At the r2SCAN level, the (100) surface of Sr3Sn2O7 [Cmcm] shows a surface energy γ of 0.83 J m-2.
At the r²SCAN+rVV10 level, the InSbSe (0001) surface [P-3m1] shows a surface energy γ of 0.14 J m-2.
At the r2SCAN level, the Ru2YSiC (001) surface [Cmcm] shows a surface energy γ of 2.24 J m-2.
According to r2SCAN, the HfY4N5 (001) surface [I4/m] has a surface energy γ of 1.18 J m-2.
According to r2SCAN, the PdSr2Na (10-1) surface [C2/m] has a surface energy γ of 0.35 J m-2.
At the r2SCAN level, the Zn2GeSe4 (102) surface [I-42m] shows a surface energy γ of 0.46 J m-2.
According to r2SCAN, the Ta6S (110) surface [C2/c] has a surface energy γ of 2.22 J m-2.
At the r2SCAN level, the Sr3Zr4VAs8O32 (10-1) surface [C2] shows a surface energy γ of 0.59 J m-2.
According to r2SCAN, the Be3ZnTe4 (110) surface [P-43m] has a surface energy γ of 0.39 J m-2.
According to r²SCAN+rVV10, the Cd2MgTeSe2 (110) surface [Cmc2_1] has a surface energy γ of 0.43 J m-2.
According to r²SCAN+rVV10, the (110) surface of SbS [P21/c] has a surface energy γ of 0.20 J m-2.
At the r2SCAN level, the Mg11Ba (112) surface [I4_1/amd] shows a surface energy γ of 0.80 J m-2.
According to r²SCAN+rVV10, the (201) facet of CsI3 (caesium triiodide) [Pnma] has a surface energy γ of 0.21 J m-2.
According to r²SCAN+rVV10, the CdCaSeS (10-13) surface [P3m1] has a surface energy γ of 0.57 J m-2.
According to r²SCAN+rVV10, the (31-2) surface of Nb3Mo7 [C2/m] has a surface energy γ of 3.22 J m-2.
At the r²SCAN+rVV10 level, the CdMg2TeSe2 (100) surface [Cmc2_1] shows a surface energy γ of 0.44 J m-2.
At the r2SCAN level, the Rh4MgSc2Ge3 (001) surface [P-4m2] (remark: perhaps lowered by a distortion) shows a surface energy γ of 1.24 J m-2.
According to r²SCAN+rVV10, the CuAg2AsSe4 (110) surface [I-42m] has a surface energy γ of 0.35 J m-2.
According to r2SCAN, the (100) surface of InO [I4/mmm] has a surface energy γ of 0.77 J m-2.
According to r2SCAN, the Bi2AlIn (101) surface [I-42d] has a surface energy γ of 0.47 J m-2.
At the r2SCAN level, the (21-31) surface of CeCuIn [P-62m] shows a surface energy γ of 1.12 J m-2.
At the r2SCAN level, the Sn3HfCu8S12 (101) surface [P1] shows a surface energy γ of 0.39 J m-2.
At the r²SCAN+rVV10 level, the Sn3AgHf5 (10-10) surface [P6_3/mcm] shows a surface energy γ of 1.60 J m-2.
According to r2SCAN, the Ti11Se4 (20-1) surface [C2/m] has a surface energy γ of 1.37 J m-2.